Simulation summary

Formula, Space group, Theory, Density of states within about 0.2 eV of the Fermi level [states/eV per atom]
Ti2V2Ru, R-3m, r2SCAN, 1.112